LaPdP [P6₃/mmc, no. 194] was studied in r2SCAN meta-GGA, where its mean Bader basin volume (La) equals 20.8 Å³, its mean Bader basin volume (Pd) equals 20.6 Å³ and its mean Bader basin volume (P) equals 22.0 Å³.

Within HSE06 hybrid DFT, Mn4CrO8 [C2/m] is found to have a sizes of the largest moments within atomic spheres (Mn) of 4.18 μB and a sizes of the largest moments within atomic spheres (Cr) of 2.42 μB.

MnAu₂(CN)₈·8H₂O [P1̄, no. 2] was studied in r²SCAN+rVV10, where its elastic constant (C45) equals -2.2 GPa, its elastic constant (C46) equals -0.1 GPa and its elastic constant (C56) equals 0.0 GPa.

CoSI [C2/m, no. 12] was studied in r²SCAN+rVV10, where its electron effective mass equals 0.84 electron masses.

CsIn₂Cl₃ [Pmc2₁, no. 26] was studied in r²SCAN+rVV10, where its nearest neighbours (In–Cl) equals 2.66 Å and its nearest neighbours (Cs–Cl) equals 3.41 Å.

Within r²SCAN+U+rVV10, KMnInBr4 [P21/m] is found to have a Curie Weiss temperature of -5.1 K.

Within r2SCAN meta-GGA, Ta₃V₇Si₆ [P6̄2m, no. 189] is found to have an electrons per atom (filled shells, Ta 5d) of 4.2, a band centre from the Fermi level (filled shells, Ta 5d) of -2.67 eV, an electrons per atom (filled shells, V 3d) of 4.0, a band centre from the Fermi level (filled shells, V 3d) of -1.98 eV, an electrons per atom (filled shells, Si 3p) of 3.0 and a band centre from the Fermi level (filled shells, Si 3p) of -3.90 eV.

MoNi₃Pt₃ [P6₃/m, no. 176] was studied in r2SCAN meta-GGA, where its permittivity at 633 nm (ε1) equals -11 and its permittivity at 633 nm (ε2) equals 38.

Li₂CuHgF₆ [P2₁/c, no. 14] was studied in r²SCAN+U, where its nearest neighbours (Li–F) equals 1.88 Å, its nearest neighbours (Cu–F) equals 1.90 Å and its nearest neighbours (Hg–F) equals 2.25 Å.

Within r²SCAN+rVV10, C₃H₅CdCl₃N₂ [C2/c, no. 15] is found to have an electron density of states mass of 4.5 m_e, an effective density of conduction states at 300 K of 2.4e+20 per cm³, a distance to the next conduction band of 0.00 eV, a hole mass of 2.3 m_e, a hole density of states mass of 5.3 m_e and an effective density of valence states at 300 K of 3.1e+20 per cm³.

Within r2SCAN meta-GGA, Cu₅AuGe [Cmmm, no. 65] is found to have a resistivity times mean free path along worst axis of 12.2 ×10⁻¹⁶ Ω m².

Within r²SCAN+rVV10, CsSnTaS5 [P-1] is found to have a nearest neighbours (Ta–S) of 2.31 Å, a nearest neighbours (Sn–S) of 2.37 Å and a nearest neighbours (Cs–S) of 3.51 Å.

Within r²SCAN+SOC, FeAsSe [P2₁, no. 4] is found to have a valence spin splitting of 1 meV and a conduction spin splitting of 0.00 meV.

Within r2SCAN meta-GGA, W₂Cr₃Ge [R3̄m, no. 166] is found to have a nearest neighbours (Cr–Cr) of 2.38 Å, a nearest neighbours (Cr–Ge) of 2.45 Å and a nearest neighbours (W–Ge) of 2.80 Å.

Within r2SCAN meta-GGA, PrIrGe2 [Immm] is found to have an absorption of a small sphere in water (400 to 700 nm) of 12 μm²/μm³ and an absorption of a small sphere in water (700 to 1350 nm) of 6.8 μm²/μm³.

Cu₂ZnF₈ [P2₁/c, no. 14] was studied in r2SCAN meta-GGA, where its bulk modulus equals 45 GPa.